First-principles data

Ag2ScInO4 [P-3m1, #164] was studied in r²SCAN with spin–orbit coupling (remark: The undoped crystal's own electrons and holes change the coefficient by 10 μV/K or more up to 10¹⁸ per cm³ at 900 K, and the second set's often at heavier doping and lower temperature too. Those values hang on the gap, and on giving electrons and holes the same relaxation time. r2SCAN usually makes a gap too narrow. HSE06 gives these bands a gap of 2.16 eV), where its undoped Seebeck coefficient (a, 900 K) equals -302 μV/K and its undoped Seebeck coefficient (c, 900 K) equals -490 μV/K.

Within r²SCAN with spin–orbit coupling, AgZn2GaSe4 [Pm, #6] (remark: The undoped crystal's own electrons and holes change the coefficient by 10 μV/K or more up to 10¹⁹ per cm³ at 300 K, up to 10²⁰ at 600 K and up to 10²⁰ at 900 K, and the second set's often at heavier doping and lower temperature too. Those values, of which some even have their sign reversed, hang on the gap, and on giving electrons and holes the same relaxation time. r2SCAN usually makes a gap too narrow. HSE06 gives these bands a gap of 0.53 eV) is found to have a undoped Seebeck coefficient (third, 300 K) of -129 μV/K, a undoped Seebeck coefficient (third, 600 K) of -116 μV/K and a undoped Seebeck coefficient (third, 900 K) of -106 μV/K.